Simulation summary

Q: What does BEEF-vdW give for tetragonal LuInV2O8 in #82?
A: The G_Hill is 46.69 GPa, the Hill Young's modulus E_H is 125.7 GPa, the highest Γ-point phonon frequency of the simulation cell is 790.2 cm⁻¹, the Hill-averaged Poisson ratio is 0.346, the longitudinal sound speed in the polycrystalline material is 5.682 km/s and the polycrystalline transverse sound velocity is 2.755 km/s.

Task: estimate the SevenNet-0 (machine-learned potential) result for monoclinic Al2Ga2TiO8 in #12.
Answer: G_Hill 68.51 GPa, Hill Young's modulus E_H 178.9 GPa, highest Γ-point phonon frequency of the simulation cell 792.2 cm⁻¹, mixing energy relative to Ga4TiO8 and Al4TiO8 in the C2/m structure 3.345 meV/atom, Hill-averaged Poisson ratio 0.306 and longitudinal sound speed in the polycrystalline material 7.607 km/s

Task: estimate the SevenNet-0 (machine-learned potential) result for orthorhombic WCuAl in #69 (remark: doubtful: it relaxed to a cell whose proportions differ from the given one's by over 8%).
Answer: G_Hill 37.33 GPa, Hill Young's modulus E_H 105.1 GPa, Hill-averaged Poisson ratio 0.408, longitudinal sound speed in the polycrystalline material 4.829 km/s, polycrystalline transverse sound velocity 1.903 km/s and θ_D^el 261.9 K

Q: What does PET-MAD-S 1.6 (machine-learned potential) give for ZrHfSn in P4/nmm?
A: The G_Hill is 48.37 GPa, the Hill Young's modulus E_H is 125.8 GPa, the elastic stiffness constant C11 is 131.7 GPa, the elastic stiffness constant C12 is 95.96 GPa, the elastic stiffness constant C13 is 70.67 GPa and the elastic stiffness constant C33 is 217.8 GPa.

Q: What does PET-OMAD-S (machine-learned potential) give for Mg5CdZn4Sn2 in I4/mmm?
A: The G_Hill is 15.35 GPa, the Hill Young's modulus E_H is 41.96 GPa, the highest Γ-point phonon frequency of the simulation cell is 249.7 cm⁻¹, the Hill-averaged Poisson ratio is 0.367, the longitudinal sound speed in the polycrystalline material is 3.718 km/s and the polycrystalline transverse sound velocity is 1.705 km/s.

Q: What does PBEsol give for NiAs-type BaO in P63/mmc (started as P63/mmc)?
A: The G_Hill is 30.11 GPa, the Hill Young's modulus E_H is 79.86 GPa, the energy relative to the rock-salt phase is 3.00 meV/atom, the Hill-averaged Poisson ratio is 0.326 and the longitudinal sound speed in the polycrystalline material is 4.267 km/s.
In experiments on BaO (Fm-3m), the shear modulus is 36.7 GPa. In experiments on BaO (rock salt, Fm-3m), the Poisson's ratio is 0.297 (298 K, adiabatic, Hill average of single-crystal constants, ultrasonic pulse) and the longitudinal speed of sound is 4.528 km/s (296 K, adiabatic, Hill average of single-crystal constants, ultrasonic pulse).

Task: estimate the r2SCAN result for cubic TiRu2Ge in #225.
Answer: G_Hill 131.8 GPa, Hill Young's modulus E_H 336.2 GPa, elastic stiffness constant C11 442.5 GPa, elastic stiffness constant C12 153.0 GPa, elastic stiffness constant C44 123.8 GPa and Hill-averaged Poisson ratio 0.275

Q: What does rigid-ion Morse (force field) give for CaZrSiGeO7 in P1?
A: The G_Hill is 66.09 GPa, the Hill Young's modulus E_H is 173.7 GPa, the highest Γ-point phonon frequency of the simulation cell is 971.0 cm⁻¹, the Hill-averaged Poisson ratio is 0.314, the longitudinal sound speed in the polycrystalline material is 7.845 km/s and the polycrystalline transverse sound velocity is 4.087 km/s.

Q: What does MACE-MPA-0 (machine-learned potential) give for rhombohedral Ca2Pd3Zn in #166?
A: The G_Hill is 32.35 GPa, the Hill Young's modulus E_H is 84.71 GPa, the elastic stiffness constant C11 is 127.7 GPa, the elastic stiffness constant C12 is 44.78 GPa, the elastic stiffness constant C13 is 46.67 GPa and the elastic stiffness constant C33 is 135.0 GPa.

Task: estimate the PET-MAD-S 1.6 (machine-learned potential) result for rhombohedral RbNa2BiBr6 in #146.
Answer: G_Hill 5.46 GPa, Hill Young's modulus E_H 14.64 GPa, elastic stiffness constant C11 22.81 GPa, elastic stiffness constant C12 13.50 GPa, elastic stiffness constant C13 10.99 GPa and elastic stiffness constant C33 20.94 GPa

Task: estimate the PET-OMat-S (machine-learned potential) result for HfTa2Nb3N6 in P-6m2.
Answer: G_Hill 168.1 GPa, Hill Young's modulus E_H 429.9 GPa, elastic stiffness constant C11 548.0 GPa, elastic stiffness constant C12 215.3 GPa, elastic stiffness constant C13 201.8 GPa and elastic stiffness constant C33 581.7 GPa

Q: What does PET-OMat-S (machine-learned potential) give for monoclinic Na2LiI3Br6 in #12?
A: The G_Hill is 2.92 GPa, the Hill Young's modulus E_H is 8.11 GPa, the highest Γ-point phonon frequency of the simulation cell is 203.3 cm⁻¹, the mixing energy relative to NaIBr2 and LiIBr2 in the R-3m structure is 0.254 meV/atom, the Hill-averaged Poisson ratio is 0.392 and the longitudinal sound speed in the polycrystalline material is 2.195 km/s.